InGaZnO4 (amorphous, low density, 5.24 g/cm³), O atom (bonded to 2 In and 2 Zn; 3.16 Å from the defect) at an O vacancy (charge 0; the missing O was bonded to 2 Ga and 1 Zn; nearest metals Ga at 1.4 Å, Ga at 1.6 Å, Zn at 2.2 Å, Ga at 3.3 Å and In at 3.3 Å); r2SCAN meta-GGA (remark: such values missed their lab check; a learned potential made the glass); quadrupole coupling C_Q of ¹⁷O: -1.60 MHz; field-gradient asymmetry η: 0.73